compound & method & remark & hop barrier on the terrace at the top of the step [eV] & E$_{a}$ for hopping along the step foot [eV] & barrier for adatom descent by rolling over the step edge, from the upper-edge site [eV] & ESB for a descending hop (descent transition state relative to terrace transition state) [eV] & step-edge exchange barrier for downward transport, referenced to the adatom at the upper edge [eV] & E$_{ES}$ (exchange), descent saddle relative to terrace saddle [eV] \\
\hline
single Cu adatom at an A-type step on Cu(111) with 50% Ti in the edge row, at every other site & PBEsol & the same calculation in r2SCAN+rVV10 missed its lab check on barriers; the added element's arrangement is assumed & 0.048 & 0.426 & 0.510 & 0.235 & 0.147 & -0.128 \\
single Rh adatom at an A-type step on Rh(111) with 50% Sn in the edge row, at every other site & PBEsol & the same calculation in r2SCAN+rVV10 missed its lab check on barriers; the added element's arrangement is assumed & 0.132 & 0.703 & 1.002 & 0.866 & 0.166 & 0.029 \\
a single Ir adatom at an A step (with a square microfacet), with Mn in every second site of its edge, of Ir(111) & PBEsol & the same calculation in r2SCAN+rVV10 missed its lab check on barriers; the adatom is metastable, as it's lower once it enters or rearranges the surface; the added element's arrangement is assumed & 0.444 & 1.447 & 0.855 & 0.036 & 0.098 & -0.720 \\